| formula | symmetry | theory | result |
|---|---|---|---|
| ScAlN2 | Pna21 | HSE06 with spin-orbit coupling where it matters, at 300 K | density-of-states mass of the electrons in HSE06 2.36 mₑ |
| Cu3AsSeS3 | Cm | r2SCAN meta-GGA | density 4.83 g/cm³; energy above competing phases 33 meV/atom; states at Fermi level 0.09 per eV per atom |
| (111) In₃La₂Rh₄ surface | #64 | r2SCAN meta-GGA | work function 3.24 eV |
| (101̄0) δ1-molybdenum mononitride surface | - | r2SCAN meta-GGA | surface energy 1.72 J/m² |